Calculated properties

Compound  Space group  Method  Percentage of the positive CTE contribution offset by negative-Grüneisen modes at 300 K (r2SCAN) [%]  Mean linear thermal expansion coefficient at 300 K within the full quasi-harmonic approximation (r2SCAN) [ppm/K]  Absolute difference between the r2SCAN mean linear thermal expansion coefficient at 300 K and 21 × 10⁻⁶/K [ppm/K]
Sc3NiSi3  C2/m  DFT-r2SCAN  0.00  10.1  11.3